First-principles data

With r2SCAN+rVV10, we obtain for HNMe2 adsorbed on bare tetragonal SrTiO3(001), TiO2-ended (coverage 0.83 per nm², intact) (remark: the real surface's reconstruction is left out) a Bader net charge on the adsorbed molecule or its fragments of 0.10 e and a ΔE_vac on adsorption of -0.69 eV.
With HISS, we obtain for an Al substitutional on Hf paired with an Al substitutional on Hf (AlHf–AlHf) in monoclinic hafnia (net spin 1 μB at charge -1 and 0 μB at charge -2, in a metastable form at charge -1) (remark: one charge is never the lowest (negative U); the host also self-traps holes; such values missed their lab check) an E_em for hole capture at q = -2 (vertical, if radiative) of 0.27 eV and a vertical photoionisation energy for hole release from charge state -1 of 3.05 eV.
With DD-RSH-CAM, we obtain for interstitial Si in InAl7N8 (Cm) (an ordered alloy) (remark: a lower state may be missing; this method missed its lab check) a (0/2+) thermodynamic transition level above the valence band edge of 3.82 eV and a (0/2+) thermodynamic transition level below the conduction band edge of 1.40 eV.
With rev-vdW-DF2, we obtain for atomic H adsorbed on Rh(211) precovered with 1.7 (MeCp) per nm² (1.78 nm² cell) (remark: the layer has a lower arrangement that the search missed) a minimum bond length from adsorbed-species hydrogen to surface rhodium of 1.76 angstrom.
Calculations on the ligand transfer F* + B(OCH3)3 → OCH3* + BF(OCH3)2, which hands OCH3 to a top Zn atom (originally bonded to 4 F and 1 O) on fluorinated w-ZnO(10-10) (11.9 F/nm²) (1.34 nm² cell) with RPBE//r2SCAN+rVV10 (remark: r2SCAN+rVV10 missed its lab check on barriers; a higher saddle may lie on the way; a lower path may exist; the saddle covers only part of the step; the surface is metastable, as it has a lower form) yield a reverse reaction barrier with the products still adsorbed of 0.13 eV.
Calculations on the reaction CH3CH2OH* → CH2CH2OH* + H* on Ir(111) precovered with 2.9 PF3 per nm² (1.03 nm² cell) with rev-vdW-DF2 (remark: this method missed its lab check on clean surfaces' barriers) yield a forward activation barrier from the adsorbed reactant of 0.64 eV, a reverse barrier referenced to the products adsorbed separately of 0.79 eV and a ΔΔE_TS (covered − clean, each vs. gas phase) of -0.04 eV.
With DFT-HSE06, we obtain for interstitial-type H defect near the boundary of non-crystalline La2O3 on non-crystalline HfO2 (6.3 Å into the amorphous La2O3 from interface 2, bonded to 1 O at charge +1, bonded to 4 La at charge -1) (remark: one site in one model; its depth differs with its charge; this method missed its lab check; includes rebonding) a total mass-weighted displacement, +1/-1 of 16.3 amu^½ Å.
With DFT-HSE06, we obtain for a Ge substitutional on Al paired with a Zr substitutional on Al (GeAl–ZrAl) in 2H-aluminum nitride (charge -1, spin 1/2, about Cs symmetry, nucleus: Zr with 4 N at 2.01 to 2.28 Å and 1 Ge at 2.60 Å, part of the defect and with the most spin) (remark: hardly checked against measurements for such a metal; much of the isotropic part may be the PAW potential's error; the isotropic part is numerically unsure by about 3 MHz; the orbital term is left out, and may be large; the isotropic part lacks core polarization) a ⁹¹Zr isotropic hyperfine coupling constant of 56.1 MHz.